According to r²SCAN, YGa3 intermetallic (Pm-3m) has a magnetic moment of 0.0 Bohr magnetons per atom. According to r²SCANh, Zn2SiS4 (P-42m) has a magnetic moment of 0.0 Bohr magnetons per atom. According to r²SCAN+rVV10, IO2 (C2) has a magnetic moment of 0.0 Bohr magnetons per atom. At the r²SCAN level, Ba2LaBiO6 (C2/m) shows a magnetic moment of 0.0 Bohr magnetons per atom. At the r²SCAN level, Ra3AsAt2I (Pmmm) shows a magnetic moment of 0.0 Bohr magnetons per atom. According to PBE, Ta7V2O9 (tantalum vanadium oxide) (P4/mmm) has a magnetic moment of 0.1 Bohr magnetons per atom. According to r²SCAN, Cu3PdO4 (copper palladium oxide) (C2/c) has a magnetic moment of 0.1 Bohr magnetons per atom. According to r²SCAN+U, FeTcF7 (iron technetium fluoride) (P-1) has a magnetic moment of 0.0 Bohr magnetons per atom. At the r²SCAN level, Ba5Ga5Pb intermetallic (P-6m2) shows a magnetic moment of 0.0 Bohr magnetons per atom. At the r²SCAN level, CsLi2BS3 (Pmmn) shows a magnetic moment of 0.0 Bohr magnetons per atom. At the r²SCAN+rVV10 level, Ba2RhIrN2 (barium rhodium iridium nitride) (P-3m1) shows a magnetic moment of 0.0 Bohr magnetons per atom. At the r²SCAN+U level, KMnSn3O8 (potassium manganese tin oxide) (Cm) (remark: the magnetic order is undecided) shows a magnetic moment of 0.3 Bohr magnetons per atom.